Calculated properties

Ga4TeSeS2 (space group Pm), sheet, 3 layers / r²SCAN+D3(BJ)-ATM / cleaving energy: 0.20 J/m2
CdInPS (space group R3m), (11-20) surface, 8.3 Å film / DFT-PBEsol / electron affinity: 4.12 eV